Computed values

Task: estimate the DFT (PBEsol) result for hcp Ag in P63/mmc (started as hcp).
Answer: electronic density of states near the Fermi level (within about 0.2 eV) 0.290 states/eV per atom and energy per atom referenced to the P63/mmc structure 4.00 meV atom⁻¹